Crystal; Space group; Case; Theory; Paramagnet's gap by DMFT [eV]; Mass enhancement by DMFT; Electronic heat capacity coefficient γ by DMFT, per formula unit [mJ/(mol K²)]; Paramagnet's largest lasting local moment along one axis by DMFT [μB]; Largest instantaneous local moment along one axis by DMFT [μB]
ScFe4P2; P42/mnm, #136; double counting: fixed, kelvin: 600; PBEsol+DMFT at 600 K with a fixed double counting, paramagnetic; 0.0; 2.2; 58.0; 0.9; 1.99